CoCrP3PdSr (Cmcm)
functional: DFT (r2SCAN)
calculated density: 5.52 g/cm3
energy relative to competing phases: 189 meV atom⁻¹
crystal binding energy relative to isolated atoms: 4.08 eV/atom
density of states at the Fermi level: 0.53 per eV per atom

MgTaN2 (magnesium tantalum nitride) (Ama2)
functional: DFT (r2SCAN)
calculated density: 9.49 g/cm3
energy relative to competing phases: 2 meV atom⁻¹
crystal binding energy relative to isolated atoms: 6.17 eV/atom
density of states at the Fermi level: 0.02 per eV per atom

YFeNi2Ge2 (P-3m1)
functional: DFT (r2SCAN)
calculated density: 7.30 g/cm3
crystal binding energy relative to isolated atoms: 4.85 eV/atom
density of states at the Fermi level: 0.471 per eV per atom

Li2RuNbO6 (P2/c)
functional: DFT (r2SCAN)
calculated density: 4.71 g/cm3
energy relative to competing phases: 31 meV atom⁻¹
crystal binding energy relative to isolated atoms: 5.40 eV/atom

ordered AlAs0.5P0.5 (I-42d)
functional: DFT (r2SCAN)
calculated density: 3.06 g/cm3
energy relative to competing phases: 3 meV atom⁻¹
crystal binding energy relative to isolated atoms: 4.04 eV/atom

NaFeO2 (R3)
functional: DFT (r2SCAN)
calculated density: 2.91 g/cm3
energy relative to competing phases: 78 meV atom⁻¹
crystal binding energy relative to isolated atoms: 4.57 eV/atom
lab value: NaFeO2 (phase not stated): density = 4.05 g/cm³

SrNiC (strontium nickel carbide) (Cmce)
functional: DFT (r2SCAN)
calculated density: 4.74 g/cm3
energy relative to competing phases: 55 meV atom⁻¹
crystal binding energy relative to isolated atoms: 4.79 eV/atom
density of states at the Fermi level: 0.32 per eV per atom

MnCoB4 (manganese cobalt boride) (P2_1/m)
functional: DFT (r2SCAN)
calculated density: 6.04 g/cm3
crystal binding energy relative to isolated atoms: 5.62 eV/atom
density of states at the Fermi level: 0.006 per eV per atom

GaN4SbZn2 (P2_1/c)
functional: r²SCAN+rVV10
calculated density: 6.14 g/cm3
energy relative to competing phases: 53 meV atom⁻¹
crystal binding energy relative to isolated atoms: 3.72 eV/atom

Cr2SnTe5 (chromium tin telluride) (P3)
functional: r²SCAN+rVV10
calculated density: 6.35 g/cm3
energy relative to competing phases: 22 meV atom⁻¹
crystal binding energy relative to isolated atoms: 3.27 eV/atom
density of states at the Fermi level: 0.37 per eV per atom

Ba2I2O (Ibam)
functional: DFT (r2SCAN)
calculated density: 4.95 g/cm3
energy relative to competing phases: -40 meV atom⁻¹
crystal binding energy relative to isolated atoms: 4.37 eV/atom

BaCa2O3 (barium calcium oxide) (P6_3/mmc)
functional: DFT (r2SCAN)
calculated density: 4.64 g/cm3
energy relative to competing phases: 64 meV atom⁻¹
crystal binding energy relative to isolated atoms: 5.46 eV/atom